First-principles data

Fe3MnNiPt [Pmm2, No. 25] by TM (remark: doubtful: it includes the strain energy of another functional's geometry) → formation energy -0.1 eV per atom
B3MoV [C2/m, No. 12] by MACE-MPA-0 (machine-learned potential) → formation energy -0.6 eV per atom
trinickel tetraselenide [R-3m, No. 166] by vdW-DF2 → formation energy -0.2 eV per atom
Bi2LaY [P4/mmm, No. 123] by hybrid DFT (HSE06) → lowest optical phonon at the zone centre (negative if imaginary) 47.16 cm⁻¹
CaCrMnP2 [I-4m2, No. 119] by DFT-PBEsol → lattice constant a 3.832 Å, lattice constant c 10.08 Å, density 4.689 g/cm³, mean distance to the nearest neighbour 2.424 Å
AlMo5W4 [P4/mmm, No. 123] by SevenNet-l3i5 (machine-learned potential) → volume 16 Å³ per atom
Al2As3Ga [P3m1, No. 156] by WC → volume 23 Å³ per atom
Ba6MgCu [I4/mmm] by MS-B86bl (remark: doubtful: it includes the strain energy of another functional's geometry) → formation energy 0.1 eV per atom
Co2InNi2U [C2221, No. 20] by DFT (r2SCAN) → formation energy -0.1 eV per atom
brookite (titanium(IV) oxide), [100] axis strained uniaxially by +0.75% by rigid-ion Morse (force field) → energy relative to the unstrained cell 0.495 meV/atom, uniaxial stress, positive in tension 1.970 GPa
As6Ga7Sb [R3m, No. 160], under biaxial strain of +1% in the (0001) plane by DFT (r2SCAN) → lattice constant a 4.097 Å, lattice constant c 69.27 Å, density 5.242 g/cm³, mean distance to the nearest neighbour 2.467 Å, shortest distance from As to its first shell of neighbours 2.446 Å, longest distance from As to its first shell of neighbours 2.493 Å
Ni2Rh7 [P-31m, No. 162] by r2SCAN+rVV10 → net magnetic moment 0.5 μB per atom